Computed values

short-circuited Cu(111)/Pca2_1-Hf0.5Zr0.5O2(001)/Cu(111) heterostructure, 8 cation planes thick, ordered alloy, fcc Cu strained to fit the film, abrupt single-domain model, polarization counted from cubic fluorite, polarized from bottom to top, with one O moved from the film's outermost layer into the electrode at the bottom interface, one per 79 Å², neutral cell | r2SCAN+rVV10 (remark: not checked against measurements; the moved atom left the layer that it was put in) | distance from the moved O to the nearest Cu after relaxation 1.96 Å